Within r²SCAN ΔSCF on r²SCAN+rVV10 geometries, a C atom (bonded to 3 H and N; one of 8 alike) of intact adsorbed Ti(NMe2)4 on half-monolayer (2×1) phase of O in triply coordinated sites on Mo(110) (coverage 0.89 × 10¹⁴ cm⁻²) (remark: not checked against measurements; at best metastable, as a reacted form is lower) is found to have a core-level C 1s binding-energy shift (relative to C bonded to 3 H and N in gaseous Ti(NMe2)4, a mean over 8 such atoms, after adding the adsorbate-free surface's work function) of -0.66 eV, an initial-state part of the C 1s shift (relative to C bonded to 3 H and N in gaseous Ti(NMe2)4, a mean over 8 such atoms, after adding the adsorbate-free surface's work function) of 1.37 eV and a final-state (screening) part of the C 1s shift (relative to C bonded to 3 H and N in gaseous Ti(NMe2)4, a mean over 8 such atoms, after adding the adsorbate-free surface's work function) of -2.03 eV.

Within DFT-HSE06, the Au_Al defect in alpha-Al2O3 (No. 167) (charge 0, spin 1, about C3 symmetry, nucleus: O with 3 Al at 1.82 to 1.95 Å and 1 Au at 2.06 Å, 2.06 Å from the atom with the most spin, mean of 3 alike) is found to have a ¹⁷O HFC principal value A_ii (lowest in magnitude) of -19.3 MHz, an oxygen-17 hyperfine interaction tensor eigenvalue with the middle absolute value of -19.4 MHz, a largest-magnitude principal value of the ¹⁷O hyperfine tensor of -62.7 MHz and a core-polarization contribution to the ¹⁷O isotropic hyperfine coupling constant of 11.4 MHz.

TiBaO3 (No. 99) (tetragonal perovskite, (010)[101] shear, other stresses relaxed) was studied in DFT-r2SCAN (remark: in r2SCAN the structure is unstable, or nearly so, even before it's strained; the structure may change to another form before the highest stress), where its d(Ti–O) of the most stretched bond at shear strain γ = 15.8% equals 2.771 Å, its d(Ti–O) of the most stretched bond at shear strain γ = 17.5% equals 2.894 Å, its d(Ti–O) of the most stretched bond at shear strain γ = 19.2% equals 3.040 Å, its d(Ti–O) of the most stretched bond at shear strain γ = 21% equals 3.170 Å, its d(Ti–O) of the most stretched bond at shear strain γ = 24.5% equals 3.373 Å and its d(Ti–O) of the most stretched bond at shear strain γ = 28% equals 3.525 Å.

Within DFT-HSE06, Si on Hf's site in HfO2 (Pca21) (net spin 0 μB at charge 0 and 1 μB at charge -1, in a metastable form at charge 0) (remark: from an extrapolated curve; such values missed their lab check) is found to have an E_rel (q = -1, from the q = 0 geometry) of 1.63 eV and a HR factor, q = -1, starting at the q = 0 geometry of 56.

A free-standing 0.74 nm thick (100) film of Ni2Si (Pnma) (18 atomic layers, both faces Ni-terminated and cut 0.63 Å above the next Ni layer, 300 K, current along [010], by projection on atomic spheres) was studied in DFT-r2SCAN, where its fraction of the ballistic conductance carried by layer 7 from the top (Ni) equals 10.8 %, its fraction of the ballistic conductance carried by layer 8 from the top (Ni) equals 5.5 % and its fraction of the ballistic conductance carried by layer 9 from the top (Si) equals 0.9 %.

An In atom (bonded to 5 O; 2.88 Å from the defect) at interstitial H (charge -1; as H on metal; nearest metals In at 1.9 Å, In at 2.7 Å, In at 2.9 Å, In at 3.1 Å and In at 3.2 Å) in non-crystalline In2O3 was studied in DFT-r2SCAN (remark: such values missed their lab check, which had only other elements; a learned potential made the glass; usually not the lowest form at this charge), where its C_Q (e²qQ/h) of ¹¹⁵In equals -206 MHz and its η_Q equals 0.66.

He at a vacancy trap on the Ni sublattice of AlNi3 (No. 221) (helium with 4 Al and 8 Ni in its coordination shell) was studied in DFT-r2SCAN (remark: not checked against measurements; run without spin, though r2SCAN would give the crystal moments), where its binding energy E_b between the vacancy and the He interstitial (zero-point vibrations omitted, positive if binding is favourable) equals 2.27 eV and its vacancy trapping energy of interstitial helium with zero-point correction (positive when trapping is favorable) equals 2.24 eV.

Within ωB97M-V with measured sublimation enthalpies, the reaction Al(CH3)3(g) + 1/3 [CuCl]3(g) → Cu(s) + Al(CH3)2Cl(g) + CH3(g) (remark: this method missed its lab check) is found to have a reaction enthalpy at 298 K of 0.48 eV.

Within r²SCAN on HSE06 geometries, B on Mg's site next to Li on Mg's site in MgO (Fm-3m) (charge -1, spin 1/2, about Cs symmetry, nucleus: O with 5 Mg at 1.96 to 2.05 Å, 2.75 Å from the atom with the most spin) is found to have a ¹⁷O nuclear quadrupole coupling e²Qq/h of 1.52 MHz and a ∫(ρ↑ − ρ↓) dV over the atom's Voronoi cell of 0.042 electrons.

A Cl_O-Nb_Zr pair in monoclinic ZrO2 (charge -1, spin 1/2, on the O site with 3 Zr at a mean 2.09 Å, about C1 symmetry, nucleus: Nb with 6 O at 2.12 to 2.34 Å and 1 Cl at 2.39 Å, part of the defect and with the most spin) was studied in r²SCAN on HSE06 geometries, where its ∫(ρ↑ − ρ↓) dV over the atom's Voronoi cell equals 0.819 electrons.

Within HSE06-D3(BJ)//r²SCAN+rVV10, the etch step (*Si)(*SiH)2SiI + I2(g) → (*SiH)2SiI2 + *SiI (I2 breaking the Si-Si back bond) on Si(110) surface with each topmost Si atom bonded to one H atom (periodic slab with a lateral area of 1.25 nm²) (remark: its k-points omit Γ, so the gap may be too wide) is found to have a calculated initial thin-slab band gap including surface states of 2.50 eV, an energy of the highest occupied state of the initial slab, referenced to vacuum of -5.74 eV and a vacuum-referenced lowest unoccupied eigenvalue of the slab prior to the step of -3.24 eV.

Within DFT-r2SCAN, a Mg_Hf-Ta_Hf pair in ZrHfO4 (No. 7) (-1 charge state, polar o-phase, Hf and Zr ordered on alternate (001) planes) is found to have an atoms-in-molecules (AIM) charge of one oxygen atom 0.9 Å from the defect's center of -1.24 e, an atoms-in-molecules (AIM) charge of one oxygen atom 2.1 Å from the defect's center of -1.34 e, an atoms-in-molecules (AIM) charge of one oxygen atom 2.4 Å from the defect's center of -1.35 e, an atoms-in-molecules (AIM) charge of one oxygen atom 2.5 Å from the defect's center of -1.29 e, an atoms-in-molecules (AIM) charge of one oxygen atom 2.6 Å from the defect's center of -1.31 e and an atoms-in-molecules (AIM) charge of one oxygen atom 2.7 Å from the defect's center of -1.33 e.

An ordered monolayer of the amine C12H27N (R-NH2 → RNH2*, R = dodecyl) on bare Ir(111) substrate (5.24 × 10¹⁴ molecules/cm², 1 per cell) was studied in rev-vdW-DF2, where its number of gauche defects in the chains equals 0 per cell, its number of adsorbate–surface bonds averaged over the molecules equals 1 per molecule and its length of the bond between the molecule's nitrogen atom and the surface iridium atom equals 2.18 Å.

Within HSE06 ΔSCF on r²SCAN+rVV10 geometries, a C atom (in C2H6Al; bonded to 3 H and Al; one of 2 alike) of the adsorbed product of the step O-H* + AlMe3 → O-AlMe2* + CH4 on OH/H-terminated GaAs(110) (one OH on each top-layer Ga, one H on each top-layer As) (coverage 0.74 × 10¹⁴ cm⁻²) (remark: its lab check passed, but had no case like this; the surface is metastable, as it has a lower form; the product may have lower forms) is found to have a C 1s binding energy (referenced to the vacuum level of the adsorbate-free surface, calibrated to one measured line) of 287.55 eV.

Within DFT-HSE06, interstitial O near the interface of Al2O3 on Al0.25Ga0.75N(0001) (3.8 Å into the amorphous Al2O3 from interface 1, the Ga face, (0001), of Al0.25Ga0.75N against Al2O3, bonded to 2 Al + 1 O at charge 0, bonded to 3 Al at charge -2) (remark: one site in one model; a metastable level; this method missed its lab check) is found to have a trap energy E_T − E_V for the 0/-1 transition, with respect to the Al0.25Ga0.75N valence band of 1.74 eV, a CTL (0/-1) depth below the Al0.25Ga0.75N CBM of 1.98 eV, a (0/-1) charge transition level above the a-Al2O3 VBM of 2.27 eV, a CTL (0/-1) depth below the a-Al2O3 CBM of 3.17 eV, a trap energy E_T − E_V for the -1/-2 transition, with respect to the Al0.25Ga0.75N valence band of 1.40 eV and a CTL (-1/-2) depth below the Al0.25Ga0.75N CBM of 2.31 eV.

the exit-channel complex of the gas-phase protolysis Nb(N(CH3)2)5 + HI ⟶ Nb(N(CH3)2)4I + HN(CH3)2 (singlet state) was studied in PW6B95-D3(BJ)//ωB97X-D3(BJ) (remark: not checked against measurements), where its relative enthalpy at 298 K (vs. separated reactants) equals -153.2 kJ mol⁻¹.

Within DFT-r2SCAN, an added Re atom in NbB2 (No. 191) (occupying a B site after displacing its B atom) is found to have a Re site moment, m(Re) of 0 Bohr magnetons, a relaxation volume ΔV_rel of 26.5 Å3 and a nearest Re–B separation of 2.00 Å.

A Zn_Ga-V_Ga pair in zinc blende GaP (No. 216) (lowest-energy structure on the migration pathway) was studied in DFT-PBEsol (remark: the pair may not be bound; a rival form or path lies close; not checked against measurements), where its lowest principal elastic dipole moment at charge -4 and E_F = E_v (positive sign: defect expands the lattice) equals -8.9 eV, its middle eigenvalue of the elastic dipole tensor, charge state -4, E_F at the valence band maximum (positive for lattice expansion) equals -8.5 eV and its largest eigenvalue of the defect force-dipole tensor at charge -4, with the Fermi level at the valence band edge (positive when the defect expands the lattice) equals -8.3 eV.

the cleavage of the Si–Si bond in the Si cluster model SiH(SiH3)F-SiH3 by aqueous NH2O⁻ (microsolvated by 3 extra waters, 1 mol/L etchant, associative route) was studied in ωB97M-V/SMD//B3LYP-D4 (remark: this method missed its lab check; no saddle was found, so a constrained structure stands in for it), where its G_rel of the 1st TS (forming Si–O bond, 25 °C, zero at separated reactants) equals 28.3 kJ mol⁻¹ and its free energy of the second transition state (Si–Si bond breaking) with respect to the isolated reactants at 25 °C equals 5.2 kJ mol⁻¹.

Within DFT-r2SCAN, an Al_Si-Ga_Si pair in α-quartz SiO2 (No. 154) (lowest-energy configuration for each charge state) (remark: the pair may not be bound; not checked against measurements) is found to have a lowest principal elastic dipole moment at charge -2 and E_F = E_v (positive sign: defect expands the lattice) of 1.4 eV, a middle eigenvalue of the elastic dipole tensor, charge state -2, E_F at the valence band maximum (positive for lattice expansion) of 3.2 eV and a largest eigenvalue of the defect force-dipole tensor at charge -2, with the Fermi level at the valence band edge (positive when the defect expands the lattice) of 6.0 eV.

Within r²SCAN+rVV10, a neutral P atom on Si's site in clean Si(001)-2×1, strained by +1.5% in its plane (periodic cell with a 2.44 nm² cross section) (remark: its k-points omit Γ, so the gap may be too wide; the reference's carrier lies at the surface, so it depends on that one's depth) is found to have a calculated gap of the thin slab with its surface states (with P in the third atomic layer (between the dimer rows)) of 0.12 eV and a calculated gap of the thin slab with its surface states (with P in the third atomic layer (under a dimer row)) of 0.22 eV.

Within LAK on r²SCAN geometries, a Zn atom (bonded to 4 O; 3.84 Å from the defect) at an O vacancy holding one H (charge -1; as H on metal; the missing O was bonded to 2 Ga and 1 Zn; nearest metals Ga at 1.6 Å, Zn at 2.0 Å, Ga at 2.9 Å, Zn at 3.0 Å and Zn at 3.3 Å) in amorphous Ga-Zn oxide (Ga:Zn = 1:5) (remark: such values missed their lab check; a learned potential made the glass; metals trap two of the electrons, and in HSE06 such forms are almost never as stable as charge +1) is found to have a zinc-67 quadrupolar coupling C_Q of 27.4 MHz.

Within G0W0@ωB97X-D3(BJ)//ωB97X-D3(BJ), gaseous Zr(NH2)(NMe2)2 (name: amidobis(dimethylamido)zirconium) (remark: not checked against measurements) is found to have an E_B of occupied level 1 (numbered from the HOMO, degenerate levels grouped) of 5.5 eV, an E_B of occupied level 2 (numbered from the HOMO, degenerate levels grouped) of 8.1 eV, an E_B of occupied level 3 (numbered from the HOMO, degenerate levels grouped) of 8.5 eV, an E_B of occupied level 4 (numbered from the HOMO, degenerate levels grouped) of 9.3 eV, an E_B of occupied level 5 (numbered from the HOMO, degenerate levels grouped) of 10.9 eV and an E_B of occupied level 6 (numbered from the HOMO, degenerate levels grouped) of 12.3 eV.

The Bi_N defect in Ti2CN (No. 141) (alloy with an ordered atomic arrangement) was studied in optB86b-vdW on r²SCAN geometries (remark: not checked against measurements), where its defect formation energy of dissolved Bi, chemical potentials set by bulk Bi and N2 equals 11.46 eV.